{"compound": "amorphous HfO2 with 6.7 OH per nm²", "system": "reaction [C6H6N]* + HfCp(NMe2)3 → NMe2* + [C6H6N]Hf(C5H5)(NMe2)2 (HfCp(NMe2)3 = (cyclopentadienyl)tris(dimethylamido)hafnium) at a full inhibitor layer of aniline (bound by aniline + OH* → C6H6N* + H2O; 4.2 per nm²), 1.19 nm² cell, gas at 10 Pa", "method": "transition-state theory on optB88-vdW//r2SCAN+rVV10", "remark": "not checked against measurements; from a constrained structure, not a true saddle; one patch of a glass that a learned potential made; with estimated vibrations", "log10 of the first-order rate constant for reaction of the adsorbed species, in s⁻¹, at 250 °C": -25.4}
{"compound": "a shorted capacitor of polar (Pca21) Hf0.5Zr0.5O2 (001) between Ti-ended TiN(111) electrodes", "system": "8 cation planes thick, ordered alloy, rock-salt TiN strained to fit the film, abrupt single-domain model, polarization counted from cubic fluorite, polarized from bottom to top, with one O vacancy between cation planes 1 and 2 from the bottom, on a site that is fourfold in the bulk, one per 79 Å², neutral cell", "method": "PBEsol on r2SCAN+rVV10 geometries", "remark": "not checked against measurements; the film became distorted at an interface", "uncorrected vacancy formation energy referenced to O₂ at 0 K [eV]": 5.88}